DFT results

Calculations on orthorhombic Co₄RhNiAl₆ (space group Imm2) with hybrid DFT (HSE06) yield a total magnetic moment per atom of 0.3 Bohr magnetons per atom.

Experimentally, unstrained LaFeO3 (orthorhombic perovskite, Pnma) has a saturation moment per atom of 0.0088 μB (single crystal, in a saturating field, weak ferromagnetic moment of canted antiferromagnet, bulk). Calculations on orthorhombic LaFeO₃ (space group Imma) (biaxially strained by +1.6% in the (001) plane, cell otherwise fixed) with DFT (r2SCAN) yield a total magnetic moment per atom of 1.0 Bohr magnetons per atom.

With EV93, we obtain for cubic FeIr₂Ge (space group Fm3̄m) a total magnetic moment per atom of 0.9 Bohr magnetons per atom.

With DFT-PBEsol, we obtain for DyInSe2 (space group R-3m) a total magnetic moment per atom of 1.2 Bohr magnetons per atom.

Calculations on CsCl-type CoSi (space group Pm3̄m) (+1% [111] uniaxial strain) with vdW-DF-cx yield a total magnetic moment per atom of 0.2 Bohr magnetons per atom.

With Hartree-Fock, we obtain for rhombohedral Cd₃MnTe₄ (space group R3m) (ferromagnetic order) a total magnetic moment per atom of 0.6 Bohr magnetons per atom.

With DFT-PBEsol, we obtain for monoclinic CoPt₂Ni₈ (space group C2/m) ((010)-plane biaxial strain: -1%) a total magnetic moment per atom of 0.7 Bohr magnetons per atom.

Calculations on tetragonal Nd₂ScNO₃ (space group I4mm) with PBEsol+U+SOC yield a total magnetic moment per atom of 0.8 Bohr magnetons per atom.

With HSEsol, we obtain for monoclinic NiAlCl₆ (space group C2/m) (biaxially strained by +4.5% in the (100) plane, cell otherwise fixed) a total magnetic moment per atom of 0.1 Bohr magnetons per atom.

Calculations on tetragonal Sr₂FeIr₄Ge₃ (space group P4̄m2) (+1.5% uniaxial deformation along [110], cell otherwise fixed) with DFT (r2SCAN) yield a total magnetic moment per atom of 0.4 Bohr magnetons per atom.

With DFT (r2SCAN), we obtain for tetragonal Hf₂CrRh (space group P4/mmm) a total magnetic moment per atom of 0.3 Bohr magnetons per atom.

Calculations on trigonal LiMnIrO₆ (space group P312) with DFT-PBEsol (remark: doubtful) yield a total magnetic moment per atom of 0.1 Bohr magnetons per atom.